First-principles data

DFT (r2SCAN) run on tetragonal strontium iron rhodium arsenide (SrFeRhAs2) [I-4m2, No. 119], neutral Sr monovacancy, pure-element reservoirs, 25-atom supercell finished: formation energy E_f = 2.67 eV
DFT (r2SCAN) run on triclinic Al2 Ga2 N1 P3 [P1, No. 1], neutral Al monovacancy (next to 2 N), periodic cell with 32 atoms (remark: doubtful: the result may have an error that comes from the set-up or the analysis) finished: average outward relaxation of the first-neighbor shell around the defect = 0.587 Å
SCAN run on monoclinic barium strontium tin sulfide (Ba2Sr2SnS5) [Cm, No. 8] finished: strong-absorption onset (α = 10 μm⁻¹) = 1.840 eV, refractive index at 589 nm = 1.655, refractive index at 193 nm = 1.981, k (193 nm) = 1.307
DFT-PBEsol run on tetragonal magnesium scandium zirconium carbide (MgScZr2C) [P4/mmm, No. 123], C-site Si, site fraction 1/6 finished: electronic DOS in a window of about ±0.4 eV centered on the Fermi energy = 0.796 states/eV per atom
hybrid DFT (HSE06) run on double perovskite Ba2YSbO6, Sb-site Sn, site fraction 1/4 (remark: doubtful: it includes the strain energy of another functional's geometry) finished: ΔE_sub = 2.82 eV
DFT (r2SCAN) run on rhombohedral W-Ag compound W6Ag(10-10) surface [R-3, No. 148], 3.4 Å thick layer finished: vacuum work function = 4.69 eV
optB88-vdW run on orthorhombic molybdenum phosphide (MoP2) [Cmc2_1, No. 36], Mo-site In, site fraction 1/12 (remark: doubtful: it includes the strain energy of another functional's geometry) finished: ΔE_sub = 4.28 eV
OFR2 run on ScAlN2 [Pm], neutral Al vacancy (site 3 of 4), 32-atom cell, from the pure elements (remark: doubtful: it includes the strain energy of another functional's geometry) finished: formation energy E_f = 8.30 eV
hybrid DFT (HSE06) run on orthorhombic calcium platinum germanide (CaPtGe) [Imm2, No. 44], (100) slab, 10.8 Å thick layer (remark: doubtful: it includes the strain energy of another functional's geometry) finished: specific surface energy = 1.10 J m⁻²
mBEEF run on orthorhombic ruthenium palladium oxide (RuPdO4) [Cmmm, No. 65] (remark: doubtful: it includes the strain energy of another functional's geometry) finished: formation enthalpy = -0.92 eV atom⁻¹
DFT (LDA) run on trigonal Hg-Bi compound HgBi2(11-20) surface [P-3m1, No. 164], 9.0 Å thick layer finished: ionization energy = 4.53 eV
DFT-PBEsol run on ScAuOSe [P21], neutral Se-on-Au antisite (2-fold site), 32-atom cell (remark: doubtful) finished: total spin moment ms of the cell = 0.333 Bohr magnetons, maximum spin magnetic moment on a single atom = 0.060 Bohr magnetons
DFT-PBEsol run on MgZn3O4, (100) film, about 11 Å thick finished: ionization energy = 4.87 eV
DFT (r2SCAN) run on URhAl [P-62m] finished: electronic DOS in a window of about ±0.4 eV centered on the Fermi energy = 1.133 states/eV per atom, DOS spin polarization near EF = 45.55 %, maximum spin magnetic moment on a single atom = 2.006 Bohr magnetons; vs experiment: ordered moment 0.94 μB (ZrNiAl type, for U, polarized neutron diffraction)
mBEEF run on tetragonal Nb-Fe-Ni-Ga compound NbFeNiGa [I-4m2, No. 119] (remark: doubtful: it includes the strain energy of another functional's geometry) finished: formation enthalpy = -0.26 eV atom⁻¹
hybrid DFT (HSE06) run on K5LiSb2 [R-3m] (remark: doubtful) finished: hole conductivity effective mass (directional harmonic mean) = 1.090 m0
r2SCAN+rVV10 run on orthorhombic As4 In7 P3 [Imm2, No. 44], neutral interstitial Cu atom, pure-element reservoirs, 28-atom supercell (remark: doubtful) finished: formation energy E_f = 1.75 eV
SOGGA run on monoclinic palladium gold telluride (Pd5Au2Te) [C2/m, No. 12] finished: electronic DOS in a window of about ±0.4 eV centered on the Fermi energy = 0.653 states/eV per atom
B1WC run on CuZrI6 [C2], neutral I vacancy (next to 1 Zr), 32-atom cell finished: theoretical max. energy gap near EF = 1.351 eV, total spin moment ms of the cell = 3 Bohr magnetons, maximum spin magnetic moment on a single atom = 0.335 Bohr magnetons
DFT-PBEsol run on CsAcS2 [R3m], (11-20) surface, 6.6 Å film finished: specific surface energy = 0.63 J m⁻²
WC run on monoclinic Ca-In-Bi compound CaIn3Bi2(110) surface [C2/c, No. 15], 11.2 Å thick layer finished: vacuum work function = 3.99 eV
DFT (r2SCAN) run on monoclinic strontium lanthanum lutetium fluoride (Sr2LaLuF10) [C2, No. 5] finished: mean atomic volume = 14.1 Å³ per atom
DFT (r2SCAN) run on VPt2Pd6 [Fmmm], (100) surface, 3.8 Å film (remark: doubtful) finished: electronic DOS in a window of about ±0.2 eV centered on the Fermi energy = 0.874 states/eV per atom
DFT (r2SCAN) run on orthorhombic O4 Sb1 Ta1 [Pnna, No. 52], Ta-site W, site fraction 1/8 finished: total spin moment ms of the cell = 1 Bohr magnetons